First-principles data

Ti diffusion along the Σ19 (331)[1-10] symmetric tilt grain boundary in fcc Al by r2SCAN meta-GGA (remark: this method missed its lab check) => energy change on segregation from the lowest-energy site in bulk Al (negative if energetically favourable) -0.08 eV